First-principles data

AgZn2InTe4 [I-42m] by r2SCAN => calculated VBM–CBM gap 1.03 eV
Ba₂BiInS₅ [Cmc2₁] by HSE06 => calculated VBM–CBM gap 2.27 eV [lab value: optical gap = 1.55 eV (powder, 298 K, diffuse reflectance)]